Computed values

Sr$_2$MgPt$_2$ (Immm, No. 71) / r²SCAN / Sr 4d contribution to N(E$_F$) in states per eV per Sr atom: 0.46 / Pt 5d contribution to N(E$_F$) in states per eV per Pt atom: 0.16
Tb$_3$Ni$_{19}$B$_{10}$ (C2/m, No. 12) / r²SCAN / Tb 5d contribution to N(E$_F$) in states per eV per Tb atom: 0.33 / Ni 3d contribution to N(E$_F$) in states per eV per Ni atom: 0.60 / B 2p contribution to N(E$_F$) in states per eV per B atom: 0.28
Mg$_2$NbRh$_3$ (P4/mmm, No. 123) / r²SCAN / Nb 4d contribution to N(E$_F$) in states per eV per Nb atom: 0.66 / Rh 4d contribution to N(E$_F$) in states per eV per Rh atom: 0.31
V$_3$Sb$_4$ (C2/m, No. 12) / r²SCAN / V 3d contribution to N(E$_F$) in states per eV per V atom: 0.28 / Sb 5s contribution to N(E$_F$) in states per eV per Sb atom: 0.019 / Sb 5p contribution to N(E$_F$) in states per eV per Sb atom: 0.10
CuAu$_3$Zn$_2$ (Cmmm, No. 65) / r²SCAN / Cu 3d contribution to N(E$_F$) in states per eV per Cu atom: 0.10 / Au 5d contribution to N(E$_F$) in states per eV per Au atom: 0.065 / Zn 3d contribution to N(E$_F$) in states per eV per Zn atom: 0.006
MgCu4Al3 (P4/mmm) / r²SCAN / Cu 3d contribution to N(E$_F$) in states per eV per Cu atom: 0.055 / Al 3p contribution to N(E$_F$) in states per eV per Al atom: 0.21
delta-PtBi$_2$ / r²SCAN+rVV10 / Pt 5d contribution to N(E$_F$) in states per eV per Pt atom: 0.28 / Bi 6s contribution to N(E$_F$) in states per eV per Bi atom: 0.056 / Bi 6p contribution to N(E$_F$) in states per eV per Bi atom: 0.40
MgRh5 (Cm) / r²SCAN / Rh 4d contribution to N(E$_F$) in states per eV per Rh atom: 1.32